DFT results

When CdPr3C in No. 221 is calculated with DFT-PBE, the magnetization M is 1.43 Bohr magnetons per atom.